Q: What does RPBE//rev-vdW-DF2 give for cleavage of chlorine from surface-bound Al(C$_{2}$H$_{5}$)Cl, with Al(C$_{2}$H$_{5}$) and Cl both staying adsorbed, on θ-CuAl$_{2}$(001) terminated by aluminum (remark: this method puts whole depositions too far uphill)?
A: The reaction energy (each species adsorbed separately) is 0.18 eV.

Task: estimate the rev-vdW-DF2 result for the formation of Cp_ads and H_ads from CpH_ads on the Al/Ni-terminated NiAl(110) slab (remark: not checked against measurements).
Answer: reaction energy (each species adsorbed separately) -0.25 eV

Q: What does optB88-vdW//rev-vdW-DF2 give for SiH$_{2}$I(a) → SiH$_{2}$(a) + I(a) on NiSi(111)-Ni/Si (remark: not checked against measurements)?
A: The reaction energy (each species adsorbed separately) is -0.51 eV.

Task: estimate the RPBE//r2SCAN+rVV10 result for the etch step *WOF2 + *F → WOF3(g) (the W is an adatom, and takes F from the terrace) on W(110) at a terrace loading of 8.0 F/nm² (A = 1.13 nm² per surface cell) (remark: not checked against measurements).
Answer: reaction energy (to the adsorbed products, before desorption) -0.19 eV

Task: estimate the r2SCAN+rVV10//rev-vdW-DF2 result for the reaction cyclo[CH2CH2CH2CHCHCH]* → chd* + H* on Rh(211) (chd: 1,3-cyclohexadiene) (remark: not checked against measurements; the slab's lower magnetic state isn't used).
Answer: reaction energy (each species adsorbed separately) -0.42 eV

Q: What does r2SCAN+rVV10//rev-vdW-DF2 give for cleavage of bromine from surface-bound SiHBr$_{3}$, with SiHBr$_{2}$ and Br both staying adsorbed, on TaSi$_{2}$(10$\bar{1}$2) terminated by silicon (remark: not checked against measurements)?
A: The reaction energy (each species adsorbed separately) is -1.29 eV.

Task: estimate the rev-vdW-DF2 result for C4* (star) → CCC* + C* on Mo(321) (star-C4: three bare carbon atoms around a fourth) (remark: not checked against measurements).
Answer: reaction energy (each species adsorbed separately) -1.31 eV

Task: estimate the HSE06-D3(BJ)//r2SCAN+rVV10 result for the reaction O-[C6H11]* + HfCl4 → O-HfCl3* + [C6H11]Cl at a full inhibitor layer of 3-hexyne (bound by hexyne + H* → C6H11*; 2.8 per nm²), less one molecule per cell, on Cu2O(100) with 5.6 bridging OH per nm² (a model of copper's native oxide) (1.43 nm² cell) (remark: not checked against measurements; a surface atom is drawn up, over an unknown barrier; other bonds change too).
Answer: reaction energy (from the separated reactants to the separated products) 1.98 eV

Task: estimate the r2SCAN+rVV10//rev-vdW-DF2 result for the surface reaction Al(CH$_{3}$)$_{3}$Br* + TiBr$_{3}$* → Al(CH$_{3}$)$_{2}$Br* + Ti(CH$_{3}$)Br$_{3}$* on the Al-terminated γ-TiAl(110) surface (remark: this method puts whole depositions too far uphill; the energy of spin polarization is rev-vdW-DF2's; the slab's lower magnetic state isn't used).
Answer: reaction energy (each species adsorbed separately) -1.00 eV

Task: estimate the PBE0-D3(BJ) on r2SCAN+rVV10 geometries result for the reaction Al-O + HF → Al-F + H-O of one molecule with one Al-O bond in amorphous Al$_{2}$SiO$_{5}$ network (one 1.7 Å bond screened for low saddle-point and product energies, nearest neighbours 4 O for the attacked Al and 2 Al for the leaving O, whose bond angle is 126°) (remark: the same calculation in r2SCAN+rVV10 missed its lab check on reaction energies; a learned potential made the glass; other bonds change too; the search is unsure in glasses with a metal; the molecule falls apart with no barrier; the attacked bond doesn't fully break).
Answer: reaction energy (from the free gas and the empty glass, negative if favourable) -1.96 eV

Task: estimate the r2SCAN+rVV10//rev-vdW-DF2 result for CH$_{2}$CC(ads) → CHCC(ads) + H(ads) on the Ru(10$\bar{1}$5) surface (remark: not checked against measurements).
Answer: reaction energy (each species adsorbed separately) 0.10 eV

Q: What does r2SCAN+rVV10//rev-vdW-DF2 give for MoOBr$_{4}$(ads) → MoBr$_{4}$(ads) + O(ads) on Si-terminated tetragonal MoSi$_{2}$(112) (remark: this method puts whole depositions too far uphill; the surface itself rearranges)?
A: The reaction energy (each species adsorbed separately) is -0.18 eV.

Q: What does HSE06-D3(BJ)//r2SCAN+rVV10 give for the reaction O-H* + HfCp(OMe)3 → O-Hf(OMe)3* + CpH (HfCp(OMe)3 = (cyclopentadienyl)trimethoxohafnium) on a-SiO$_{2}$ (4.1 OH/nm²) (slab cell with a surface area of 1.45 nm²) (remark: not checked against measurements; one patch of a glass that a learned potential made; the reference surface relaxed to a lower form; the slab has a lower form)?
A: The reaction energy (from the separated reactants to the adsorbed products) is -1.67 eV, the reaction energy (from the separated reactants to the separated products) is -0.85 eV and the desorption energy of the gaseous product is 0.82 eV.

Q: What does rev-vdW-DF2 give for the elementary step Ta(C$_{2}$H$_{5}$)I$_{4}$(ads) + H(ads) → TaI$_{4}$(ads) + C$_{2}$H$_{6}$(ads) on the Al-terminated (110) surface of Al$_{3}$Ta (remark: this method puts whole depositions too far uphill)?
A: The reaction energy (each species adsorbed separately) is -1.61 eV.

Q: What does optB88-vdW//rev-vdW-DF2 give for the dissociation of adsorbed SiH$_{2}$SiH$_{2}$ into 2 adsorbed SiH$_{2}$ on Ru/Si-terminated CsCl-type RuSi(110) (remark: not checked against measurements; a bond is so stretched that an adsorbate may be little more than its pieces)?
A: The reaction energy (each species adsorbed separately) is 0.27 eV.

Q: What does RPBE//rev-vdW-DF2 give for cleavage of hydrogen from surface-bound CH$_{3}$N, with CH$_{2}$N and H both staying adsorbed, on NbSi$_{2}$(10$\bar{1}$2) terminated by silicon (remark: not checked against measurements; the surface itself rearranges)?
A: The reaction energy (each species adsorbed separately) is 0.41 eV.

Q: What does optB88-vdW//rev-vdW-DF2 give for *CNH → *NH + *C on C49-TiSi$_{2}$(021) (Si-terminated, cell axes a < c < b) (remark: not checked against measurements)?
A: The reaction energy (each species adsorbed separately) is -1.39 eV.

Q: What does optB88-vdW//r2SCAN+rVV10 give for the reaction Ru(C5H5)* + H2 → RuH* + CpH on TiN(111), with a full layer of O in the places of the next N, and H on one O in three, carrying the product of O-H* + RuCp2 → O-Ru(C5H5)* + CpH (0.93 nm² cell) (remark: not checked against measurements)?
A: The reaction energy (from the separated reactants to the separated products) is 3.00 eV and the reaction energy (from the separated reactants to the separated products, with the surface annealed) is 2.55 eV.

Q: What does RPBE//rev-vdW-DF2 give for the reaction Al(CH3)2(Cp)* → Al(CH3)(Cp)* + CH3* on Al-terminated RuAl(100) (remark: this method puts whole depositions too far uphill)?
A: The reaction energy (each species adsorbed separately) is 0.00 eV.

Task: estimate the ωB97M-V//r2SCAN+rVV10 result for the reaction C4H9S* → C4H8 + S* + H* at a full inhibitor layer of butanethiol (bound by BuSH + OH* → C4H9S* + H2O; 2.7 per nm²) on a-TiO$_{2}$ (4.1 OH/nm²) (slab cell with a surface area of 1.46 nm²) (remark: r2SCAN+rVV10 missed its lab check on layers' densities and losses; one patch of a glass that a learned potential made; other bonds change too).
Answer: reaction energy (to the adsorbed products) 1.23 eV, reaction energy (to the separated products) 1.94 eV and desorption energy of the gaseous product 0.71 eV

Q: What does rev-vdW-DF2//r2SCAN+rVV10 give for the reaction pyridine → C5H4N* + H* (by C-H scission) on disordered RuO$_{2}$ layer on Ru(0001), with 3.8 OH per nm² (a model of ruthenium's native oxide) (slab cell with a surface area of 1.57 nm²) (remark: not checked against measurements; its electronic state is in doubt; one patch of a glass that a learned potential made)?
A: The reaction energy (from the separated reactants to the adsorbed products) is -0.32 eV.

Task: estimate the r2SCAN+rVV10//rev-vdW-DF2 result for the reaction SiHF3* → SiF3* + H* on Si-terminated IrSi(011) (axes b < a < c) (remark: not checked against measurements).
Answer: reaction energy (each species adsorbed separately) -1.62 eV

Task: estimate the r2SCAN+rVV10//rev-vdW-DF2 result for the surface reaction cyclo[C(CH$_{2}$CH$_{3}$)(SiCl$_{2}$)CHCHCHCH]* → cyclo[C(CH$_{2}$CH$_{3}$)(SiCl)CHCHCHCH]* + Cl* on a δ-Ni$_{2}$Si(100) surface terminated by Ni (axes chosen so that b < a < c) (remark: not checked against measurements).
Answer: reaction energy (each species adsorbed separately) -0.04 eV

Q: What does HSE06-D3(BJ)//r2SCAN+rVV10 give for the reaction SiH2Cl* → SiHCl* + H* (decomposition of an adsorbed fragment; the group's H moves to a surface Si atom that is three or more bonds from its site, and its Si atom bonds to a surface Si atom that is two bonds from its site) at the two atoms of one dimer (Si-SiH2Cl and Si-Cl) on Si(001)-2×1 surface with a single subsurface P atom beneath the reactive site, otherwise clean (lateral cell area of 2.36 nm²) (remark: not checked against measurements; a bare dimer is flat rather than buckled in some state; its electronic state is in doubt)?
A: The reaction energy is -0.36 eV and the reaction energy (to the product, at the best site found) is -1.01 eV.

Task: estimate the optB88-vdW//rev-vdW-DF2 result for the Langmuir–Hinshelwood reaction between Al(CH$_{3}$CH(CH$_{2}$)CH$_{3}$)3* and IrCl(CO)$_{3}$* yielding Al(CH$_{3}$CH(CH$_{2}$)CH$_{3}$)3Cl* and Ir(CO)$_{3}$* on the Al/Ir-terminated IrAl(110) slab (remark: this method puts whole depositions too far uphill; a bond is so stretched that an adsorbate may be little more than its pieces).
Answer: reaction energy (each species adsorbed separately) -0.48 eV

Q: What does RPBE//r2SCAN+rVV10 give for the etch step (*Si)2GeF2 → the surface without it + GeF2(g) (GeF2 leaving; once the site has reacted with 1 F2) on Si0.5Ge0.5(100)-(2×1), with one F on each dimer atom (at a site where one Ge atom starts bonded to F at 1.72, F at 1.77, Si at 2.39, Si at 2.40 Å, 1.22 nm² cell) (remark: not checked against measurements; one random arrangement of the alloy)?
A: The reaction energy (to the adsorbed products, before desorption) is 0.99 eV.

Task: estimate the r2SCAN+rVV10 result for the reaction HfCp2Me2 → Hf(C5H5)Me2* + C5H5* (HfCp2Me2 = bis(cyclopentadienyl)dimethylhafnium) on clean Pt(111) (slab cell with a surface area of 1.07 nm²) (remark: not checked against measurements; its electronic state is in doubt).
Answer: reaction energy (from the separated reactants to the adsorbed products) -2.56 eV

Task: estimate the rev-vdW-DF2//r2SCAN+rVV10 result for the reaction MoCl5 → MoCl4* + Cl* at a full inhibitor layer of butanethiol (bound by BuSH → C4H9S* + H*; 0.8 per nm²) on clean amorphous HfO$_{2}$ (slab cell with a surface area of 1.19 nm²) (remark: not checked against measurements; one patch of a glass that a learned potential made).
Answer: reaction energy (from the separated reactants to the adsorbed products) -2.55 eV

Q: What does RPBE//rev-vdW-DF2 give for cleavage of fluorine from surface-bound PF$_{2}$, with PF and F both staying adsorbed, on NiSi$_{2}$(111) terminated by silicon (remark: not checked against measurements)?
A: The reaction energy (each species adsorbed separately) is -0.92 eV.

Task: estimate the r2SCAN+rVV10//rev-vdW-DF2 result for the decomposition of adsorbed Mo((CH$_{3}$)$_{3}$CN)(NH$_{3}$) to adsorbed Mo(NH$_{3}$) and (CH$_{3}$)$_{3}$CN on the (001) surface of β-Mo$_{2}$N terminated by molybdenum and nitrogen (remark: this method puts whole depositions too far uphill).
Answer: reaction energy (each species adsorbed separately) 0.33 eV

Task: estimate the HSE06-D3(BJ)//r2SCAN+rVV10 result for the reaction SiH2CH3* + H* → SiH2* + CH4(g) (elimination from an adsorbed fragment; the group's CH3 leaves with the other site's H) at two bonded surface atoms (Si-SiH2CH3 and Si-H) on otherwise hydrogen-terminated Si(110) surface (lateral cell size 1.25 nm²) (remark: not checked against measurements; other bonds change too; the path's product lies well above the lowest).
Answer: reaction energy (to the separated products) 2.36 eV and desorption energy of the gaseous product 0.14 eV

Task: estimate the rev-vdW-DF2 result for the reaction CCHCHCHC(C)O* + O* → CCHCHCC(C)O* + OH* on Ir(211) (remark: not checked against measurements).
Answer: reaction energy (each species adsorbed separately) 0.16 eV